Relaxed structures from a DFT study of the gas-phase insertion TiI4 + SiF2 → Ti(SiF2I)I3

They can include metastable forms and fragments. Learned potentials proposed many of the starting structures.

A free molecule (2 F, 4 I, 1 Si and 1 Ti atoms, singlet), relaxed in ωB97X-D3(BJ):
8
pbc="F F F"
Ti 0.977 0.758 0.828
F 0.139 -1.672 -1.424
Si -0.588 -0.482 -0.655
F -1.208 0.456 -1.784
I -2.431 -1.443 0.567
I -0.782 2.385 1.502
I 1.53 -1.289 2.132
I 2.362 1.287 -1.166
